## amorphous SiO2 with 4.1 OH per 100 Å² of surface, reaction C4H12NOSi* + H* → C4H13NOSi at a full inhibitor layer of bis(dimethylamino)dimethylsilane (bound by SiMe2(NMe2)2 + H* → SiC4H12N* + C2H7N; 2.1 per nm²), A = 1.45 nm² per cell
transition-state theory on optB88-vdW//r2SCAN+rVV10 results
remark: r2SCAN+rVV10 missed its lab check on layers' densities and losses; one patch of a glass that a learned potential made; the adsorbed product is no minimum; the slab has a lower form
kB T² d ln k_des/dT for the gaseous product at 250 °C: 0.71 eV
log10 of the desorption rate constant of the gaseous product in s⁻¹ at 250 °C: 11.0